First-principles data

[DFT-r2SCAN] SrLa2Sn2 [P4/mbm], (100) surface, 9.0 Å film: work function = 2.63 eV
[SOGGA] trigonal C1 N3 Nb2 Ta2 [P-3m1, trigonal]: formation energy = -1.02 eV per atom
[GW (G0W0 from r2SCAN)] rhombohedral Cd1 S3 Te1 Zn3 [R3m, rhombohedral], neutral Cd(Zn), 32-atom supercell: calculated widest gap near the Fermi level = 1.867 eV, calculated gap between filled and empty levels = 1.867 eV
[r2SCAN+D3(BJ)] rhombohedral Cd1 S4 Zn3 [R3m, rhombohedral]: formation energy = -0.96 eV per atom